Calculated properties

We ran LDA on ZrO2 (polar orthorhombic, No. 29) doped with Sc and V on 9.38% and 9.38% of the cation sites respectively (zero pressure, single Zr26Sc3V3O64 SQS realization, uniform (no nucleation or domain walls) switching through the tetragonal phase) (remark: the same calculation in r2SCAN+rVV10 missed its lab check; real films switch at far lower fields) and found that its E_c (intrinsic, max. path slope, forward) is 7.4 MV/cm and its intrinsic coercive field for backward switching, from the steepest slope of the energy path is 10.8 MV/cm.

When H-capped 4H-SiC(000-1) with 12.2 H per nm² swapped for I (one H on every top C before exchange) (surface unit cell of 0.98 nm²) is calculated with r2SCAN+rVV10 (remark: a rebuilt layer, which a real surface needn't reach; on the hexagonally stacked one of this polytype's two terraces), the initial mean Bader charge on lifted surface Si with 3 bonds to added I is 2.91 e, the mean q_Bader(Si) after modification, lifted surface Si bonded to 3 added I atoms is 2.31 e, the d_avg of uncleaved silicon–carbon back bonds before the surface is modified (surface Si subsequently raised and coordinated by 3 added I) is 1.873 Å and the average length of the intact Si–C back bonds after surface modification (lifted surface Si bonded to 3 added I) is 1.730 Å.

When the dissociation HCHO* → HCO* + H* on the Mo(110) surface precovered with 1.1 toluene molecules per nm² (1.75 nm² surface supercell) is calculated with harmonic transition-state theory on rev-vdW-DF2 (remark: this method missed its lab check on clean surfaces' barriers), the lg(k_fwd/s⁻¹) at 200 °C is 10.0, the lg(k_fwd/s⁻¹) at 300 °C is 10.6, the lg(k_fwd/s⁻¹) at 400 °C is 11.0 and the base-10 logarithm of the per-site reverse rate constant in s⁻¹ at 300 °C and unit coverages is 5.5.

We ran PBEsol ΔSCF on r2SCAN+rVV10 geometries on an O atom (in CH3O; bonded to C, and to Ti of the surface) of the adsorbed product of the step MeOH → OMe* + H* (MeOH dissociates at a bond to H) on bare (110) surface of rutile TiO2 (at a coverage of 0.87/nm²) (remark: not checked against measurements; the product may have lower forms) and found that its O 1s core-electron binding energy shift (ΔCEBE) relative to O bonded to H and C in an isolated methanol molecule is -2.08 eV.

We ran rev-vdW-DF2 on O adlayer on the Rh(100) surface (1.16 nm² surface supercell) (remark: the surface itself rearranges) and found that its E_form per adsorbate (mean, 5.2 nm⁻², O2(g) reference) is -2.09 eV, its E_form per adsorbate (mean, 7.7 nm⁻², O2(g) reference) is -2.03 eV and its E_form per adsorbate (mean, 10.3 nm⁻², O2(g) reference) is -1.84 eV.

When interstitial O near the interface of amorphous SiO2 on amorphous InGaZnO4 (model 2) (host a-InGaZnO4, depth from interface 2: 5.2 Å, bonded neighbors: 1 O at q = +2, 1 Si and 2 Zn at q = -2) is calculated with HSE06 (remark: one site in one model; the defect moves or rebonds away from this site; its depth differs with its charge; this method missed its lab check), the E(0/-2) − E_V, with E_V of amorphous SiO2 is 2.34 eV and the thermodynamic transition level (0/-2), energy below the conduction band minimum of amorphous SiO2 is 5.14 eV.

We ran r2SCAN on HSE06 geometries on C on O's site next to Cl on O's site in monoclinic ZrO2 (P21/c) (charge -2, spin 1/2, on the O site with 4 Zr at a mean 2.21 Å and the O site with 3 Zr at a mean 2.09 Å, about C1 symmetry, nucleus: Zr with 7 O at 2.02 to 2.31 Å, 3.27 Å from the atom with the most spin) (remark: hardly checked against measurements for such a metal; the orbital term is left out, and may be large; the isotropic part lacks core polarization; in a test radical the isotropic part was over 25% off the all-electron value) and found that its ⁹¹Zr anisotropic hyperfine coupling constant b (A∥ = a + 2b) is -0.61 MHz.

We ran optB86b-vdW on HfSSe (S/Hf/Se, bottom to top) atop monolayer SnS2, AbC AcB stacking (stacking listed bottom to top, anions in uppercase, layers strained to a common in-plane lattice constant) (remark: not checked against measurements) and found that its energy of the valence band top measured from the vacuum level above is -5.869 eV and its conduction band minimum relative to the top vacuum level is -5.403 eV.

We ran LAK ΔSCF on r2SCAN geometries on a Hf atom (bonded to 6 O at 1.99 to 2.63 Å; bonded to the added O; 2.5 Å into the monoclinic HfO2(010) from the electrode's outer plane) at interstitial O (1.5 Å outside the electrode's outer plane) in a stack of m-HfO2(010) sandwiched by Mo(110) electrodes (remark: atoms' shifts narrowly missed their lab check; one small model of the interface; without the defect, a final state screened by an electron from the metal, up to 1 eV under the poorly screened one; a final state screened by an electron from the metal, up to 1 eV under the poorly screened one; the frozen core made Hf's shifts 21% too large in test molecules) and found that its Hf 4f binding energy shift with respect to the same atom without the defect is 0.22 eV.

We ran r2SCAN+rVV10 on one He atom in a-WO3 (one amorphous cell, at the diffusion path's bottleneck, nearest atom 4.13 Å from its center in the gas-free matrix, minimum penetrant–matrix distance He–O 4.14 Å) (remark: not checked against measurements; a learned potential made the glass; its cells are open ones, with large voids; the barrier is only a lower bound for its path; a lower path may be missing; the top is approximate, as no saddle converged) and found that its bottleneck energy of the easiest permeation path through the glass, relative to the permeant in vacuum is -0.01 eV, its bottleneck energy of the easiest diffusion path through the glass, relative to the most stable site is 0.01 eV and its change in the permeation barrier due to zero-point motion is 0.01 eV.

When a Si atom (in C4H12NSi; bonded to N and 2 C, and to 2 Ta of the surface) of reacted SiMe3(NMe2) (split into C4H12NSi (on Ta), CH2 (on Ta) and H (on Ta)) on bare θ-TaN(0001), ending in Ta (at a coverage of 1.12/nm²) is calculated with r2SCAN on r2SCAN+rVV10 geometries (remark: the surface is metastable, as it has a lower form; other products may be lower), the atoms-in-molecules (AIM) charge on Si in the ground state is 1.60 e, the final-state Bader charge of Si, including the core-hole charge is 0.90 e and the number of electrons gained by the adsorbate on core-hole formation from Bader analysis, which overestimates the charge transfer is 0.90.

When H2O* → OH* + H* on Ru(0001) precovered with 2.9 CH2CHCH2/nm² (1.02 nm² surface supercell) is calculated with r2SCAN+rVV10//rev-vdW-DF2 (remark: the same calculation in rev-vdW-DF2 missed its lab check on clean surfaces' barriers), the energy barrier for the surface reaction from the adsorbed initial state is 0.62 eV and the reverse reaction barrier with respect to separately adsorbed products is 1.34 eV.

We ran r2SCAN on Cl on O's site in cubic Y2O3 (Ia-3) (net spin 0 μB at charge +1 and 1 μB at charge 0) and found that its generalised configuration coordinate offset ΔQ between the +1 and 0 charge states is 2.75 amu^½ Å and its max. atomic displacement, +1/0 is 0.14 Å.

When F-doped α-Ga2O3 (R-3c) with 4.17% of the O sites substituted (2.6×10²¹ cm⁻³) (periodic dopants in charge state q = 0, undoped lattice parameters from r2SCAN, w/o SOC) is calculated with LAK on r2SCAN geometries (remark: not checked against measurements), the number of free electrons donated by each dopant atom is 1.

When an O atom (bonded to 3 Zr at 2.05 to 2.11 Å; 3.4 Å from the defect's centre; 4.9 Å into the amorphous ZrO2 from the interface) at interstitial H (charge +1; 4.1 Å into the amorphous ZrO2 from the interface) in a stack of amorphous Al2O3 capped with amorphous ZrO2 is calculated with HSE06 (remark: one small model of the interface), the ground-state intrinsic atomic orbital (IAO) charge on the oxygen atom is -0.77 e.

We ran r2SCAN on AlAs (F-43m) with Te on 3.12% of the As sites (6.8×10²⁰ cm⁻³) (periodic array of neutral dopants, at the undoped r2SCAN lattice, no spin-orbit coupling) (remark: not checked against measurements) and found that its Fermi level relative to the conduction band minimum is 0.314 eV.

We ran r2SCAN on an In atom (bonded to 5 O and 1 H; to 6 O without the defect; 2.40 Å from the defect) at an O vacancy holding one H (charge +1; as H on metal; the missing O was bonded to 2 In and 2 Zn; nearest metals Zn at 1.7 Å, In at 2.2 Å, In at 2.5 Å, Zn at 2.7 Å and Ga at 3.2 Å) in amorphous oxide with a metal composition of In:Ga:Zn = 1:1:2 (remark: not checked against measurements; a learned potential made the glass; without the cell's charged background, about 0.2 eV higher per unit of positive charge; with the core hole its sign may differ) and found that its initial-state In 1s core-level shift (CLS) from the mean In binding energy in the defect-free film is 0.41 eV and its initial-state ΔBE(In 1s) vs. the same atom without the defect is 0.31 eV.

We ran DLPNO-CCSD(T)/CBS//B3LYP-D4 plus ωB97M-V/SMD solvation on HF attack on an In(OH)2(H2O)-PH2 cluster representing InP with In–P bond rupture in aqueous medium (1 M etchant, no further explicit water, pathway beginning with the metal binding the incoming group) (remark: this method missed its lab check; the change with temperature is unreliable; the metal has fewer neighbors than in many solids, so may react far more easily than its film; the metal may hold too few waters; ωB97M-V's barriers on metals are below measured ones) and found that its base-10 logarithm of the per-bond Eyring rate in s⁻¹ at 80 °C and an etchant concentration of 1 mol L⁻¹ is -4.0.

We ran HSE06-D3//r2SCAN+rVV10 on Zr(NMe2)4 adsorbed on bare bixbyite In2O3(111) (coverage 0.56 per nm², intact) (remark: not checked against measurements) and found that its adsorption energy, defined as E(adsorbate/surface) − E(surface) − E(free adsorbate) is -3.49 eV.

When Li on Ga's site next to Ti on Ga's site in beta-Ga2O3 (C2/m) (in its lowest form at each charge) is calculated with HSE06 (remark: the supercell may bias an open shell's anisotropy; not checked against measurements), the change in defect formation energy at -1.5% volumetric strain under hydrostatic deformation, charge state 0 is 45 meV, the change in defect formation energy at +1.5% volumetric strain under hydrostatic deformation, charge state 0 is -52 meV, the formation energy at -2% (001) biaxial strain relative to the unstrained crystal, q = 0 is 95 meV, the formation energy at +2% (001) biaxial strain relative to the unstrained crystal, q = 0 is -170 meV, the formation energy change ΔE_form of the defect in charge state 0 (uniaxial stress ∥ [100], -1% strain) is 44 meV and the formation energy change ΔE_form of the defect in charge state 0 (uniaxial stress ∥ [100], +1% strain) is -46 meV.

When Cl replacing Sb (Cl_Sb) in ordered Ga0.5Al0.5Sb (#115) (atomically ordered alloy) is calculated with DD-RSH-CAM (remark: spin-orbit coupling matters here, and is left out), the (2+/0) transition level above the valence band is 0.60 eV and the (2+/0) transition level below the conduction band is 0.57 eV.

We ran r2SCAN ΔSCF on a N–W defect pair (N_O–W_Hf) in ordered Hf0.5Zr0.5O2 (#7) (polar orthorhombic phase, Hf and Zr in alternate (001) planes, charge +3, on the O site with 2 Hf at 2.04 to 2.13 Å and 1 Zr at 2.17 Å, atom: W with 1 N at 1.86 Å and 6 O at 1.90 to 2.22 Å, part of the defect) (remark: such values missed their lab check, which had only other elements) and found that its W 4f core-level binding energy shift relative to substitutional W on the Hf site in charge state +2 is -0.65 eV, its initial-state component of the W 4f XPS chemical shift, referenced to tungsten substituting for hafnium in the +2 charge state is -0.64 eV and its final-state component of the W 4f CLS (vs. W_Hf with q = +2) is -0.01 eV.

When an ordered monolayer of the sulfonic acid C6H6O3S (R-SO3H → RSO3* + H*, R = phenyl, H* on a surface anion) on uncoated MgO(100) substrate (packing density 3.25 molecules/nm², 2 per supercell) is calculated with rev-vdW-DF2 (remark: this kind of calculation missed its lab check; such changes were mostly too negative), the Φ_coated − Φ_uncoated (step in E_vac at zero band bending) is -0.52 eV.

We ran transition-state theory with Eckart tunneling on r2SCAN-D4//ωB97X-D3(BJ) on the exchange reaction TaH3(CH3O)2(g) + SiH4(g) → TaH4(CH3O)(g) + SiH3OCH3(g) (remark: not checked against measurements; in ωB97M-V at 300 °C it's limited by the products' separation, so only an upper bound) and found that its log10 of the high-pressure-limit rate constant (cm³ molecule⁻¹ s⁻¹) at 100 °C is -26.0, its log10 of the high-pressure-limit rate constant (cm³ molecule⁻¹ s⁻¹) at 200 °C is -22.0, its log10 of the high-pressure-limit rate constant (cm³ molecule⁻¹ s⁻¹) at 300 °C is -19.5 and its log10 of the high-pressure-limit rate constant (cm³ molecule⁻¹ s⁻¹) at 400 °C is -18.1.

When interstitial Si near the interface of SiO2 on Si(001) (model 3) (0.2 Å deep in a-SiO2 from interface 1, coordination 2 O + 2 Si (q = +2), 1 O + 2 Si (q = 0)) is calculated with HSE06 (remark: one site in one model; the defect moves or rebonds away from this site; its depth differs with its charge; this method missed its lab check), the trap energy E_T − E_V for the +1/0 transition, referenced to the Si valence band is 0.13 eV, the thermodynamic transition level (+1/0), energy below the conduction band minimum of Si is 1.00 eV, the E(+1/0) − E_V, with E_V of amorphous SiO2 is 3.57 eV and the thermodynamic transition level (+1/0), energy below the conduction band minimum of amorphous SiO2 is 3.91 eV.

We ran a collision-limit estimate on ωB97M-V//PBE0-D3(BJ) on the gas-phase reaction Zr(OMe)4(NMe3) → Zr(OMe)4 + NMe3 (remark: not checked against measurements) and found that its log10 of the upper-bound first-order rate constant (s⁻¹) in the high-pressure limit at 200 °C is 10.0, its log10 of the upper-bound first-order rate constant (s⁻¹) in the high-pressure limit at 300 °C is 11.3 and its log10 of the upper-bound first-order rate constant (s⁻¹) in the high-pressure limit at 400 °C is 12.3.

We ran RPBE ΔSCF on r2SCAN+rVV10 geometries on an F atom (bonded to B, and to W of the surface; one of 3 alike) of intact adsorbed BF3 on adsorbate-free W(110) (at a coverage of 0.88/nm²) (remark: its lab check passed, but had no case like this) and found that its E_B(F 1s) (E_F = 0, calibrated to one experimental line) is 686.05 eV.

We ran r2SCAN on HSE06 geometries on a Mg–vacancy defect pair (Mg_Hf–V_O) in HfO2 (#29) (charge state +1, total spin 1/2, O site with CN = 3 (avg. O–Hf 2.10 Å), point group ≈ C1) (remark: this charge is never the stable one; the electron may be partly the host's own) and found that its integrated spin density summed over all Hf sites is -0.03 electrons, its integrated spin density summed over all Mg sites is 0.00 electrons and its integrated spin density summed over all O sites is 1.03 electrons.

We ran ωB97X-D3(BJ) on the gas-phase silylation Sc(N(CH3)2)3 + Si2H6 → Sc(N(CH3)2)2(SiH3) + SiH3N(CH3)2 and found that its relative entropy ΔS of the singlet TS in step 1 of 2 at 298 K and 1 bar (separated reactants as zero) is -184.2 J/(mol K) and its ZPE correction to the TS enthalpy relative to the isolated reactants (singlet surface, step 1 of 2) is 10.0 kJ/mol.

When an O atom (bonded to 4 Zn; 3.07 Å from the defect) at interstitial H (charge -1; as a hydroxyl; nearest metals Zn at 2.2 Å, Zn at 2.4 Å, Zn at 2.4 Å, Zn at 2.4 Å and Zn at 2.8 Å) in amorphous Ga-Zn oxide (Ga:Zn = 1:5) is calculated with LAK on r2SCAN geometries (remark: such values missed their lab check; a learned potential made the glass; it may ionize in a larger cell; metals trap two of the electrons, and in HSE06 such forms are almost never as stable as charge +1; includes a lasting rearrangement of the glass), the ¹⁷O quadrupole coupling constant (C_Q) is -2.90 MHz.

When polar orthorhombic (Pca21) HfO2 with Se on 3.12% of the anion sites (fully relaxed (zero stress), Hf32O62Se2 supercell, single ferroelectric domain, Voigt axes 1 ∥ long lattice vector and 3 ∥ P counted from fluorite) is calculated with PBEsol (remark: not checked against measurements), the C44 is 59 GPa, the C55 is 86 GPa and the C66 is 126 GPa.

When polar orthorhombic Hf0.5Zr0.5O2 (space group 29) with cation-site Mg at 3.12% and compensating O vacancies on 1.56% of the O sublattice ((001) layer under equibiaxial strain of +3%, one Zr16Hf15MgO63 special quasi-random cell, domain-wall-free switching through Pbcm with oxygen displaced across the cation layers) is calculated with HSE06 on r2SCAN+rVV10 geometries (remark: not checked against measurements), the energy barrier for polarization reversal is 195.5 meV per formula unit.